Simulation summary

* BaCa₂LaNi (space group #123): DFT-r2SCAN occupation n_5p per Ba atom 6.0, EF-referenced center of mass of the occupied Ba 5p partial DOS -14.46 eV, occupation n_5d per La atom 2.8, EF-referenced center of mass of the occupied La 5d partial DOS -1.25 eV, occupation n_4f per La atom 0.2, EF-referenced center of mass of the occupied La 4f partial DOS -1.39 eV
* Ca8Sn2Ge (space group C2/m): DFT-r2SCAN ωp 1.82 eV, root-mean-square Fermi velocity 2.85 ×10⁵ m/s, resistivity–mean free path product (ρλ) 46.4 ×10⁻¹⁶ Ω m², plasma frequency along the direction where it is lowest 1.37 eV, largest principal plasma frequency 2.35 eV, ρλ along the most favorable axis 30.9 ×10⁻¹⁶ Ω m²
* Rb₂AuCdO (space group #11): r²SCAN+rVV10 average QTAIM charge of Rb 0.78 e, average QTAIM charge of Au -0.77 e, average QTAIM charge of Cd 0.51 e, average QTAIM charge of O -1.31 e
* RbVF4·2H2O (space group C2/c): r²SCAN+U valence-band separation Ev1 − Ev2 within the VBM spin channel 0.00 eV
* LaGe₃ (space group #63): DFT-r2SCAN ωp 4.92 eV, root-mean-square Fermi velocity 8.02 ×10⁵ m/s, resistivity–mean free path product (ρλ) 18.0 ×10⁻¹⁶ Ω m², plasma frequency along the direction where it is lowest 1.87 eV, largest principal plasma frequency 6.04 eV, ρλ along the most favorable axis 13.0 ×10⁻¹⁶ Ω m²
* TmSb (space group Pm-3m): r²SCAN+rVV10 Bader volume averaged over Tm sites 17.4 Å³, Bader volume averaged over Sb sites 34.3 Å³
* Sn₂Ge₄Te₇ (space group #166): r²SCAN+rVV10 mean atomic volume 28.8 A^3/atom
* NpCl₅ (space group #87): DFT-HSE06 calculated band-gap energy 2.85 eV